{"compound": "Co3NiIn12", "space_group": "Amm2", "system": "at 6 GPa", "method": "r²SCAN", "density of states within about 0.4 eV of the Fermi energy [states/eV per atom]": 0.375}